With PBEsol, we obtain for Al3GaP4 in Cm, no. 8 (ε = +3.6% along [010], all other strain components zero) an elastic strain energy of 11.91 meV atom⁻¹ and a uniaxial stress σ (positive in tension) of 5.130 GPa.